Computed values

Formula	Case	Method	Remark	sum of As atomic spin populations [electrons]	sum of Ga atomic spin populations [electrons]	sum of N atomic spin populations [electrons]	sum of S atomic spin populations [electrons]
zinc-blende GaAs	complex of substitutional N on the As site and substitutional S on the As site, 0 charge state, S = 1/2, symmetry close to Cs	HSE	this charge is never the stable one; probably depends on the cell's size	0.31	0.54	0.09	0.05